Calculated properties

amorphous indium gallium zinc oxide with an atomic ratio of In:Ga:Zn = 1:1:2, O atom (neighbours Ga at 1.98 Å (which has 4 O), In at 2.06 Å (6 O), In at 2.09 Å (5 O); 2.55 Å from the defect) at interstitial H (charge -1; as H on metal; nearest metals Zn at 1.6 Å, Ga at 1.7 Å, Ga at 3.5 Å, In at 3.5 Å and In at 3.6 Å) by r²SCAN (remark: not checked against measurements; a learned potential made the glass; usually not the lowest form at this charge; without the cell's charged background, about 0.2 eV higher per unit of positive charge; with the core hole its sign may differ) → O 1s binding energy shift in the initial-state approximation, relative to the O mean in the pristine film -0.34 eV, initial-state contribution to the O 1s binding energy shift, referenced to the same atom with no defect present -1.22 eV
amorphous indium gallium zinc oxide with an atomic ratio of In:Ga:Zn = 1:3:6, O atom (bonded to 1 In, 2 Ga and 1 Zn; 3.68 Å from the defect) at an O vacancy holding one H (charge +1; as H on metal; the missing O was bonded to 3 In and 1 Zn; nearest metals In at 2.2 Å, In at 2.5 Å, Zn at 2.5 Å, In at 2.5 Å and In at 3.0 Å) by r²SCAN (remark: not checked against measurements; a learned potential made the glass; without the cell's charged background, about 0.2 eV higher per unit of positive charge; with the core hole its sign may differ) → O 1s binding energy shift in the initial-state approximation, relative to the O mean in the pristine film 0.64 eV, initial-state contribution to the O 1s binding energy shift, referenced to the same atom with no defect present 0.00 eV
amorphous indium gallium zinc oxide with an atomic ratio of In:Ga:Zn = 1:1:4, O atom (bonded to 4 Zn; 3.97 Å from the defect) at interstitial H (charge -1; as a hydroxyl; nearest metals Zn at 2.5 Å, Zn at 2.5 Å, Zn at 2.5 Å, Zn at 2.8 Å and Ga at 3.2 Å) by r²SCAN (remark: not checked against measurements; a learned potential made the glass; it may ionize in a larger cell; metals trap two of the electrons, and in HSE06 such forms are almost never as stable as charge +1; without the cell's charged background, about 0.2 eV higher per unit of positive charge; with the core hole its sign may differ) → O 1s binding energy shift in the initial-state approximation, relative to the O mean in the pristine film 0.33 eV, initial-state contribution to the O 1s binding energy shift, referenced to the same atom with no defect present 0.23 eV
amorphous Ga-Zn-O with Ga:Zn = 1:1, O atom (bonded to 2 Ga and 1 Zn; 2.63 Å from the defect) at an O vacancy holding one H (charge -1; as H on metal; the missing O was bonded to 2 Ga and 1 Zn; nearest metals Ga at 1.4 Å, Ga at 2.0 Å, Zn at 2.0 Å, Ga at 3.3 Å and Ga at 3.5 Å) by r²SCAN (remark: not checked against measurements; a learned potential made the glass; metals trap two of the electrons; includes a lasting rearrangement of the glass; without the cell's charged background, about 0.2 eV higher per unit of positive charge; with the core hole its sign may differ) → O 1s binding energy shift in the initial-state approximation, relative to the O mean in the pristine film 0.04 eV, initial-state contribution to the O 1s binding energy shift, referenced to the same atom with no defect present 0.25 eV
amorphous indium gallium zinc oxide with an atomic ratio of In:Ga:Zn = 5:1:6, O atom (bonded to 2 In and 1 Ga; 2.84 Å from the defect) at an O vacancy holding one H (charge +1; as H on metal; the missing O was bonded to 2 In and 2 Zn; nearest metals Zn at 2.0 Å, In at 2.1 Å, In at 2.1 Å, Ga at 3.7 Å and Ga at 3.7 Å) by r²SCAN (remark: not checked against measurements; a learned potential made the glass; includes a lasting rearrangement of the glass; without the cell's charged background, about 0.2 eV higher per unit of positive charge; with the core hole its sign may differ) → O 1s binding energy shift in the initial-state approximation, relative to the O mean in the pristine film 0.48 eV, initial-state contribution to the O 1s binding energy shift, referenced to the same atom with no defect present 0.19 eV
amorphous In-Zn-O with In:Zn = 1:1, O atom (neighbours Zn at 1.94 Å (which has 4 O), Zn at 2.08 Å (4 O), Zn at 2.09 Å (4 O), In at 2.18 Å (5 O); 2.6 Å from the defect) at interstitial H (charge -1; as H on metal; nearest metals Zn at 1.7 Å, Zn at 1.8 Å, Zn at 2.8 Å, Zn at 3.1 Å and In at 3.5 Å) by r²SCAN (remark: not checked against measurements; a learned potential made the glass; usually not the lowest form at this charge; without the cell's charged background, about 0.2 eV higher per unit of positive charge; with the core hole its sign may differ) → O 1s binding energy shift in the initial-state approximation, relative to the O mean in the pristine film -0.50 eV, initial-state contribution to the O 1s binding energy shift, referenced to the same atom with no defect present -0.58 eV
am-Ga2O3, O atom (bonded to 3 Ga; 3.32 Å from the defect) at an O vacancy (charge +2; the missing O was bonded to 3 Ga; nearest metals Ga at 1.9 Å, Ga at 2.1 Å, Ga at 2.4 Å, Ga at 3.5 Å and Ga at 3.5 Å) by r²SCAN (remark: not checked against measurements; a learned potential made the glass; without the cell's charged background, about 0.2 eV higher per unit of positive charge; with the core hole its sign may differ) → O 1s binding energy shift in the initial-state approximation, relative to the O mean in the pristine film 0.19 eV, initial-state contribution to the O 1s binding energy shift, referenced to the same atom with no defect present 0.49 eV
amorphous In-Ga-Zn oxide (In:Ga:Zn = 2:3:1), O atom (bonded to 1 In, 1 Ga and 2 Zn; 3.19 Å from the defect) at interstitial H (charge -1; as a hydroxyl; nearest metals Ga at 2.4 Å, Ga at 2.8 Å, Zn at 2.8 Å, In at 2.9 Å and In at 3.1 Å) by r²SCAN (remark: not checked against measurements; a learned potential made the glass; it may ionize in a larger cell; metals trap two of the electrons, and in HSE06 such forms are almost never as stable as charge +1; includes a lasting rearrangement of the glass; without the cell's charged background, about 0.2 eV higher per unit of positive charge; with the core hole its sign may differ) → O 1s binding energy shift in the initial-state approximation, relative to the O mean in the pristine film -0.01 eV, initial-state contribution to the O 1s binding energy shift, referenced to the same atom with no defect present -0.08 eV